We ran r2SCAN+rVV10 on CaMnHf2Se6 (C2/m) and found that its volume is 26 Å³ per atom.

We ran DFT (r2SCAN) on Ti3Cr3GaGe2 (P-6) and found that its volume is 15 Å³ per atom.

When ZrTa2Ge3 (P21/c) is calculated with DFT (r2SCAN), the density is 10.57 g/cm³, the energy above competing phases is 64 meV/atom and the states at Fermi level is 0.33 per eV per atom.

We ran r2SCAN+U on Na2CaMn3Si6O18 (P1) and found that its energy of formation is -2.8 eV per atom.